clean Mo(110) surface, O atom (bonded to C and Hf, and to Mo of the surface) of intact adsorbed Hf(MeCp)2Me(OMe), coverage 0.65 × 10¹⁴ cm⁻²
functional: r2SCAN+rVV10
remark: partly dissociated, with a bond stretched by over 18%; at best metastable, as a reacted form is lower
r(O-C): 1.42 angstrom
r(O-Hf): 2.08 angstrom
oxygen–molybdenum bond distance to the surface: 2.16 angstrom
z coordinate relative to the highest non-hydrogen atom of the slab without adsorbate: 2.3 angstrom

hydroxylated α-cristobalite SiO$_{2}$(101) (single silanols, 4.9 OH/nm²), O atom (in C2H3Cl2HfO2; bonded to C and Hf; one of 2 alike) of the adsorbed product of the step O-HfCl3* + AcOH → O-HfCl2(OAc)* + HCl (earlier: HfCl4 binds at O-H and loses Cl as HCl), coverage 0.61 × 10¹⁴ cm⁻²
functional: r2SCAN+rVV10
remark: the product may have lower forms
r(O-C): 1.26 angstrom
r(O-Hf): 2.25 angstrom
z coordinate relative to the highest non-hydrogen atom of the slab without adsorbate: 2.6 angstrom

hydroxylated wurtzite ZnO(0001), with 5.6 bridging OH per nm², O atom (in CH3O; bonded to C, and to 3 Zn of the surface) of the adsorbed product of the step OH* + MeOH → OMe* + H2O, coverage 0.92 per nm²
functional: r2SCAN+rVV10
remark: the slab has an unscreened polarization field; the product may have lower forms
r(O-C): 1.40 angstrom
distance from O to the nearest surface Zn atom: 2.09 angstrom
largest O(adsorbate)–Zn(surface) bond distance: 2.22 angstrom
z coordinate relative to the highest non-hydrogen atom of the slab without adsorbate: 0.0 angstrom

hydroxylated monoclinic HfO2(-111), with 2.3 terminal OH, 2.3 bridging OH and 2.3 H2O per nm², O atom (bonded to C, and to Hf of the surface; accepting an H bond from O) of intact adsorbed acetylacetone (enol), coverage 0.76 per nm²
functional: r2SCAN+rVV10
remark: at best metastable, as a reacted form is lower
r(O-C): 1.26 angstrom
oxygen–hafnium bond distance to the surface: 2.24 angstrom
H···acceptor distance of the hydrogen bond accepted from O: 1.77 angstrom
z coordinate relative to the highest non-hydrogen atom of the slab without adsorbate: 0.3 angstrom

bare, unpassivated (111) Cu$_{2}$O, O atom (in C5HF6O2; bonded to C, and to Cu of the surface; one of 2 alike) of reacted hexafluoroacetylacetone (enol) (split into C5HF6O2 (on Cu) and H (on O)), coverage 0.81 × 10¹⁴ cm⁻²
functional: r2SCAN+rVV10
remark: another termination may be more stable; the surface is metastable, as it has a lower form; includes a rearrangement of the slab; other products may be lower
r(O-C): 1.26 angstrom
oxygen–copper bond distance to the surface: 1.89 angstrom
z coordinate relative to the highest non-hydrogen atom of the slab without adsorbate: 1.1 angstrom

clean W(110) surface, O atom (bonded to C, and to 2 W of the surface; one of 2 alike) of intact adsorbed CoCp(CO)2, coverage 0.88 × 10¹⁴ cm⁻²
functional: r2SCAN+rVV10
remark: at best metastable, as a reacted form is lower
r(O-C): 1.38 angstrom
distance from O to the nearest surface W atom: 2.14 angstrom
largest O(adsorbate)–W(surface) bond distance: 2.31 angstrom
z coordinate relative to the highest non-hydrogen atom of the slab without adsorbate: 1.8 angstrom

hydroxylated α-Al$_{2}$O$_{3}$(0001) (15.3 bridging OH/nm²), O atom (in C2H6AlO; bonded to C and Al; accepting an H bond from O) of the adsorbed product of the step O-AlMe2* + H2O2 → O-AlMe(OMe)* + H2O (earlier: AlMe3 monomer binds at O-H and loses Me as CH4), coverage 0.73 × 10¹⁴ cm⁻²
functional: r2SCAN+rVV10
remark: the product may have lower forms
r(O-C): 1.41 angstrom
r(O-Al): 1.76 angstrom
H···acceptor distance of the hydrogen bond accepted from O: 1.60 angstrom
z coordinate relative to the highest non-hydrogen atom of the slab without adsorbate: 2.3 angstrom

clean Cu(111) surface, O atom (bonded to C and Si, and to Cu of the surface; one of 2 alike) of intact adsorbed Si(OMe)4, coverage 1.14 × 10¹⁴ cm⁻²
functional: r2SCAN+rVV10
r(O-C): 1.44 angstrom
r(O-Si): 1.64 angstrom
oxygen–copper bond distance to the surface: 2.26 angstrom
z coordinate relative to the highest non-hydrogen atom of the slab without adsorbate: 2.3 angstrom